Simulation summary

gas-phase dissociative ionization e⁻ + PMe2Ph → PMe2 + Ph⁺ + 2 e⁻ by ωB97M-V//ωB97X-D3(BJ) (remark: not checked against measurements) → thermochemical threshold energy at 0 K 11.69 eV
wolfram (W) (No. 223), neutral monovacancy ($\mathrm{Vac_{W}}$), lowest-energy W site by RPBE on rescaled r2SCAN geometries (remark: not checked against measurements) → defect formation energy 3.53 eV [experimental value: W (bcc, Im-3m): vacancy formation energy = 3.6 eV (quenching)]
surface reaction CH$_{3}$CCHCCH$_{3}$(a) → CH$_{3}$CCHCCH$_{2}$(a) + H(a) on the Al termination of θ-CuAl$_{2}$(001) in the presence of preadsorbed O (10.9 atoms per nm²), 1.46 nm² surface supercell by harmonic transition-state theory on r2SCAN+rVV10//rev-vdW-DF2 (remark: the same calculation in rev-vdW-DF2 missed its lab check on clean surfaces' barriers; the surface itself rearranges; the layer has a lower arrangement that the search missed; the barrier may be too high, as the path starts above the reactants' lowest state; the layer rearranges into a higher form than its reference, and a lower one may exist; may include a further rebuilding of the surface) → log10 of the forward rate constant in s⁻¹ (200 °C) -4.7, log10 of the forward rate constant in s⁻¹ (300 °C) -1.7, log10 of the forward rate constant in s⁻¹ (400 °C) 0.4
decomposition of surface-bound SiI$_{2}$CH$_{3}$ to surface-bound SiICH$_{3}$ and iodine adatom on Mo(110) by harmonic transition-state theory on rev-vdW-DF2 (remark: this method missed its lab check on barriers; the saddle is mainly another motion than the bond's breaking; a reactant or product has no intact minimum; further bonds break past the saddle) → log10 of the forward rate constant in s⁻¹ (200 °C) 11.8, log10 of the forward rate constant in s⁻¹ (300 °C) 11.9, log10 of the forward rate constant in s⁻¹ (400 °C) 11.9